DFT results

decomposition of surface-bound CH₃C(CH)C(CH₂)CH₃ to surface-bound CH₃C(C)C(CH₂)CH₃ and hydrogen adatom on Ru(0001) by rev-vdW-DF2 (remark: not checked against measurements) -> reaction energy (each species adsorbed separately) -0.33 eV
reaction CH₃OH* + Cl* → CH₃O* + HCl* on the Mo(321) surface by r²SCAN+rVV10//rev-vdW-DF2 (remark: not checked against measurements) -> reaction energy (each species adsorbed separately) 1.13 eV